Simulation summary

| formula | symmetry | system | theory | remark | result |
|---|---|---|---|---|---|
| Ni7Cr | P4/mmm, No. 123 | - | PET-OMat-S (machine-learned potential) | - | volume 10.8 Å³/atom |
| Rb3SbF6 | R3, No. 146 | +2% biaxial strain parallel to (0001) | DFT (r2SCAN) | - | calculated smallest direct gap 5.066 eV |
| Ag2CdGeO3Se | Cm | - | DFT (r2SCAN) | - | mean distance from the O site to its 4 nearest neighbours 2.201 Å |
| C2Cl4N3P | Cmcm, No. 63 | - | r2SCAN+rVV10 | - | hole mass (harmonic mean over directions) 1.758 m_e |
| Ti2Cu3Al | Cmmm | - | optB88-vdW | doubtful: it includes the strain energy of another functional's geometry | formation energy -0.14 eV/atom |
| CuNiLa2Si4 | Amm2, No. 38 | -1.2% biaxial strain parallel to (001) | DFT (r2SCAN) | - | density of states within about 0.2 eV of the Fermi level 0.267 states/eV per atom; energy relative to the unstrained cell 3.020 meV/atom; mean in-plane stress, positive in tension -2.203 GPa |
| Pd3Se2 | R32 | - | rev-vdW-DF2 | - | elastic constant C33 146.4 GPa; elastic constant C44 28.98 GPa; Poisson's ratio (Hill average) 0.359; longitudinal speed of sound in a polycrystal 4.045 km/s; transverse speed of sound in a polycrystal 1.895 km/s; elastic Debye temperature 237.2 K |
| ZrMoN2 | P-6m2, No. 187 | - | hybrid DFT (HSE06) | - | calculated band gap 0.00 eV |
| AlNiCo | P3m1, No. 156 | - | DFT-PBEsol | - | volume 11.8 Å³/atom |
| Cu3K2RbP2 | R-3m, No. 166 | uniaxial strain ∥ [11-20]: +2.25% | hybrid DFT (HSE06) | - | lattice constant c 20.00 Å; density 3.499 g/cm³; mean distance to the nearest neighbour 2.700 Å; shortest distance from Cu to its first shell of neighbours 2.251 Å; longest distance from Cu to its first shell of neighbours 2.253 Å; mean transverse strain -0.637 % |
| rutile VO2 | P42/mnm, No. 136 | spin-parallel state | DFT-PBEsol | - | largest spin moment on one atom 1.011 μB; density of states within about 0.4 eV of the Fermi level 0.546 states/eV per atom; spin polarisation near the Fermi level 69.47 % |
| TiBaS3 | P4mm, No. 99 | - | AM05 | - | formation energy -1.75 eV/atom |